rMGGAC run on tetragonal CaBiO2I (space group #107) finished: onset of strong absorption (10 per μm) = 3.564 eV, reflectance at 589 nm = 15.11 %, refractive index at 589 nm = 2.272, extinction coefficient at 589 nm = 0.000, refractive index at 193 nm = 2.552, extinction coefficient at 193 nm = 1.326
r²SCAN run on cubic Cs2TiTeO6 (space group #225) finished: onset of strong absorption (10 per μm) = 2.347 eV, reflectance at 589 nm = 25.58 %, extinction coefficient at 589 nm = 0.212
mBJ run on ScCuO2 (space group C2/m) finished: onset of strong absorption (10 per μm) = 2.560 eV, reflectance at 589 nm = 19.05 %, refractive index at 589 nm = 2.549, extinction coefficient at 589 nm = 0.001, refractive index at 193 nm = 2.208, extinction coefficient at 193 nm = 0.764
r²SCAN run on trigonal KBiS2 (space group #164) finished: onset of strong absorption (10 per μm) = 2.594 eV, reflectance at 589 nm = 28.48 %, refractive index at 589 nm = 3.288, extinction coefficient at 589 nm = 0.013, refractive index at 193 nm = 0.554, extinction coefficient at 193 nm = 1.357